First-principles data

compound; space group; functional; elastic constant C44 [GPa]; elastic constant C55 [GPa]; elastic constant C66 [GPa]
Mg3CuAu2; Cmmm; r2SCAN meta-GGA; 62.0; 63.6; 15.4